Calculated properties

ωB97X-D3(BJ) run on gaseous AlMe(SH)⁻, singlet, anion of: methyl(sulfanyl)aluminium finished: zero-point energy = 1.188 eV, lowest harmonic wavenumber = 71 cm-1, highest harmonic wavenumber = 3080 cm-1
ωB97X-D3(BJ) run on gaseous AlH(PH3)⁻, doublet, anion of: hydrido(phosphine)aluminium finished: zero-point energy = 0.820 eV, lowest harmonic wavenumber = 211 cm-1, highest harmonic wavenumber = 2426 cm-1
ωB97X-D3(BJ) run on gaseous OsF2⁻, quartet, anion of: osmium difluoride finished: zero-point energy = 0.091 eV
ωB97X-D3(BJ) run on gaseous AlCpMe2⁺, doublet, cation of: (cyclopentadienyl)dimethylaluminium finished: zero-point energy = 4.240 eV